Calculated properties

formula	case	functional	remark	distance from Hf to its nearest bonded O neighbour [Å]	maximum bond distance r_max(Hf–O) [Å]	distance from Hf to its nearest bonded F neighbour [Å]	maximum bond distance r_max(Hf–F) [Å]	surface–adsorbate Hf–O bond length [Å]
fluorinated (001)-oriented m-HfO2 slab with 7.6 bridge-bonded F atoms per nm²	surface Hf atom (bonded to 4 O and 2 F, and to O of the adsorbate; 1.1 Å below the adsorbate-free surface's top heavy atom) beside intact adsorbed N2O, surface coverage 0.95 nm⁻²	r²SCAN+rVV10	one of several forms of this termination; the surface is metastable, as it has a lower form	1.93	2.20	2.10	2.16	2.46